Calculated properties

Cu3AlTe4 (space group P-43m, #215) was studied in r²SCAN, where its states at Fermi level with spin-orbit coupling equals 0.59 per eV per atom. Rb2CrI4 (space group I4/mmm, #139) was studied in r2SCAN+U+rVV10, where its states at Fermi level with spin-orbit coupling equals 0.11 per eV per atom. Sc4Rh2Ir (space group R-3m, #166) was studied in r²SCAN, where its states at Fermi level with spin-orbit coupling equals 0.58 per eV per atom and its cohesive energy with spin-orbit coupling equals 5.60 eV/atom. Within r²SCAN, YbNiIn4 (space group Cmcm, #63) is found to have a states at Fermi level with spin-orbit coupling of 0.82 per eV per atom. TaPd4Pt (space group C2/m, #12) was studied in r²SCAN, where its states at Fermi level with spin-orbit coupling equals 0.71 per eV per atom. Within r²SCAN, AgTa2O6 (space group P4/mmm, #123) is found to have a states at Fermi level with spin-orbit coupling of 0.51 per eV per atom. Within r2SCAN+rVV10, Tl5Rh2Cl12 (space group C2/m) is found to have a states at Fermi level with spin-orbit coupling of 0.11 per eV per atom. Within r²SCAN, Ca12PtZn6 (space group Im-3) is found to have a states at Fermi level with spin-orbit coupling of 0.83 per eV per atom and a cohesive energy with spin-orbit coupling of 2.24 eV/atom.